First-principles data

[LDA] TiLi2RbCsSe4 in P2: calculated direct band gap = 1.892 eV
[optB86b-vdW] TiTa2Mo3 in P4/mmm: calculated E_gap = 0.00 eV
[PBEsol] Mn3CrMo2 in R-3m: V/N = 12.1 A^3/atom
[PBEsol] PtWNb6 in I4/mmm (remark: without LO-TO splitting): maximum zone-center phonon frequency (no LO-TO splitting) = 245 cm⁻¹
[PBEsol] HfZr3Pd8 in Immm: density of states N(E) averaged over approximately EF ± 0.4 eV = 0.557 states/eV per atom
[LDA] chromium monogermanide in P213, +1.5% biaxial strain in the (001) plane: magnetization M = 0.40 μB/atom
[DSH] HfSi2GeO8 in Cmm2: calculated direct band gap = 6.145 eV
[r2SCAN] SnSi3 in R3m: lattice parameter along the a axis = 4.044 Å, length of lattice vector c = 19.91 Å, calculated density = 3.587 g/cm3, nearest-neighbor distance averaged over all atoms = 2.415 Å, minimum distance from Si to its nearest neighbors = 2.344 Å, largest Si–ligand distance in the first coordination shell = 2.602 Å
[PET-MAD-S 1.6 (machine-learned potential)] Zn4PbTe2Se3 in Cm: heat of formation = -0.65 eV atom⁻¹
[SevenNet-0 (machine-learned potential)] InPO4 in F-43m: aggregate compressional wave velocity VP = 6.416 km s⁻¹, transverse sound velocity vt of the polycrystalline aggregate = 2.305 km s⁻¹, ΘD (elastic) = 274.5 K
[LAK] V6CO2 in P-31m: calculated E_gap = 0.00 eV
[r²SCAN+D3(BJ)] CoFeS2 in P-4m2: V/N = 15.5 A^3/atom
[vdW-DF3-opt2] LaGe2Al2 in I4/mmm: density of states N(E) averaged over approximately EF ± 0.2 eV = 0.439 states/eV per atom
[PBEsol] Ga2OsTi in F-43m: density of states N(E) averaged over approximately EF ± 0.2 eV = 0.175 states/eV per atom, mean Fermi velocity ⟨vF⟩ = 2.769 10⁵ m/s
[DD-PBE0] TaRb2FrO4 in I-42m, +2% biaxial strain in the (001) plane: calculated E_gap = 6.56 eV
[r2SCAN] GaIn3P3Sb in R3m, +1.5% uniaxial strain along [1-100]: strain energy Es = 1.719 meV per atom, applied uniaxial stress (σ > 0 for tension) = 1.392 GPa